Calculated properties

| compound | symmetry | system | method | remark | result |
|---|---|---|---|---|---|
| 4H-silicon carbide | #186 | point defect Cu_Si, 4H phase, Si h-site, charge q = 0, 3 unpaired spins, defect density 1e20 cm⁻³ | PBEsol (partly with r²SCAN force constants) + T-matrix and Boltzmann transport | the same calculation in r2SCAN missed its lab check; leaves out scattering by the defect's spin or reorientation; from a small supercell, whose images affect the defect strongly | avg. phonon-defect relaxation rate 1/τ_def (f = 2 THz) 0.35 ns⁻¹; avg. phonon-defect relaxation rate 1/τ_def (f = 3 THz) 2.8 ns⁻¹; avg. phonon-defect relaxation rate 1/τ_def (f = 4 THz) 28 ns⁻¹; avg. phonon-defect relaxation rate 1/τ_def (f = 6 THz) 130 ns⁻¹; avg. phonon-defect relaxation rate 1/τ_def (f = 8 THz) 78 ns⁻¹; avg. phonon-defect relaxation rate 1/τ_def (f = 12 THz) 100 ns⁻¹ |
| zinc-blende GeSi | - | point defect Nb_Si, ordered structure, charge state -1, 2 unpaired electrons, free-carrier scattering neglected, defect concentration 1 × 10²⁰ cm⁻³ | PBEsol (partly with r²SCAN force constants) + T-matrix and Boltzmann transport | the same calculation in r2SCAN missed its lab check on dopants that give free carriers; leaves out scattering by the defect's spin or reorientation; from a small supercell, whose images affect the defect strongly; the real, disordered material conducts heat much less well | avg. phonon-defect relaxation rate 1/τ_def (f = 0.5 THz) 0.067 ns⁻¹; avg. phonon-defect relaxation rate 1/τ_def (f = 1 THz) 1.4 ns⁻¹; avg. phonon-defect relaxation rate 1/τ_def (f = 1.5 THz) 40 ns⁻¹; avg. phonon-defect relaxation rate 1/τ_def (f = 2 THz) 120 ns⁻¹; avg. phonon-defect relaxation rate 1/τ_def (f = 3 THz) 98 ns⁻¹; avg. phonon-defect relaxation rate 1/τ_def (f = 4 THz) 85 ns⁻¹ |
| diamond (carbon) | - | point defect Cl_i, defects of charge +1 at 1 × 10²⁰ cm⁻³, no scattering by free electrons or holes | HSE06 (partly with r²SCAN force constants) + T-matrix and Boltzmann transport | the same calculation in r2SCAN missed its lab check on dopants that give free carriers; from a small supercell, whose images affect the defect strongly | avg. phonon-defect relaxation rate 1/τ_def (f = 4 THz) 1.4 ns⁻¹; avg. phonon-defect relaxation rate 1/τ_def (f = 6 THz) 110 ns⁻¹; avg. phonon-defect relaxation rate 1/τ_def (f = 8 THz) 46 ns⁻¹; avg. phonon-defect relaxation rate 1/τ_def (f = 12 THz) 190 ns⁻¹; avg. phonon-defect relaxation rate 1/τ_def (f = 16 THz) 150 ns⁻¹; avg. phonon-defect relaxation rate 1/τ_def (f = 24 THz) 150 ns⁻¹ |
| MgO | Fm-3m | Ce on Mg's site, charge +2, no free-carrier scattering, 1e20 defects/cm³ | PBEsol (partly with r²SCAN force constants) + T-matrix and Boltzmann transport | the same calculation in r2SCAN missed its lab check on dopants that give free carriers; the defect's scattering is probably a little low | avg. phonon-defect relaxation rate 1/τ_def (f = 2 THz) 3.4 ns⁻¹; avg. phonon-defect relaxation rate 1/τ_def (f = 3 THz) 42 ns⁻¹; avg. phonon-defect relaxation rate 1/τ_def (f = 4 THz) 410 ns⁻¹; avg. phonon-defect relaxation rate 1/τ_def (f = 6 THz) 110 ns⁻¹; avg. phonon-defect relaxation rate 1/τ_def (f = 8 THz) 140 ns⁻¹; avg. phonon-defect relaxation rate 1/τ_def (f = 12 THz) 240 ns⁻¹ |